First-principles data

formula, symmetry, system, theory, remark, formation energy [eV]
TaMoIr2Co4, Amm2, "neutral Ta vacancy, 32-atom cell, from the pure elements", DFT-PBEsol, doubtful, 4.61
RbKLi2Se2, P4mm, "neutral K-on-Rb antisite, 48-atom cell, from the pure elements", DFT-PBEsol, -, -0.07
Ca₂Sc₂Sb₂P, "I4/mmm, #139", "neutral P_Sb center, vs. pure elements, 35 atoms/cell", DFT-PBEsol, -, 0.20
Hf₃Co₃Ga, "Cmcm, #63", "neutral V_Hf center (6-fold site), vs. pure elements, 42 atoms/cell", DFT-PBEsol, -, 3.59